Calculated properties

## orthorhombic perovskite NaCoF3 (100), film thickness 5.6 Å
HSEsol results
remark: not the ground state
ionization energy: 6.75 eV

## As3 P1 Si2 Zn2 (#5), In atom occupying a Si lattice site, site fraction 1/12
HSE06 results
theoretical widest gap near the Fermi level: 1.727 eV
theoretical gap between filled and empty levels: 0.000 eV